DFT results

r2SCAN+rVV10 gives a surface O atom (bonded to Si, and to O of the adsorbate; 1.8 Å below the adsorbate-free surface's top heavy atom) beside adsorbed atomic O on (0001)-oriented crystalline SiO2 (α-quartz) with 9.7 geminal surface hydroxyls per nm² (0.70 nm⁻² coverage) (remark: at best metastable, as a reacted form is lower; a bond of the surface opens) a r(O-Si) of 1.66 angstrom and a length of the O–O bond to the adsorbate of 1.49 angstrom.